* bare GaAs(110), Cl atom (bonded to Zr, and to Ga of the surface; one of 2 alike) of intact adsorbed ZrCl4, coverage 0.74 per nm²: PBEsol ΔSCF on r2SCAN+rVV10 geometries (remark: not checked against measurements) core-level Cl 2p3/2 binding-energy shift (relative to Cl bonded to Zr in gaseous ZrCl4) -2.19 eV
* OH-terminated amorphous HfO2 (6.7 OH nm⁻²), Cl atom (in Cl3Zr; bonded to Zr; one of 2 alike) of the adsorbed product of the step O-H* + ZrCl4 → O-ZrCl3* + HCl, coverage 0.84 per nm²: PBEsol ΔSCF on r2SCAN+rVV10 geometries (remark: not checked against measurements; one small patch, and a learned potential made the glass; the product may have lower forms) core-level Cl 2p3/2 binding-energy shift (relative to Cl bonded to Zr in gaseous ZrCl4) -2.96 eV